Ga3AlNP3 (Pmm2, #25)
functional: PET-MAD-S 1.6 (machine-learned potential)
average volume per atom: 17.8 Å³ per atom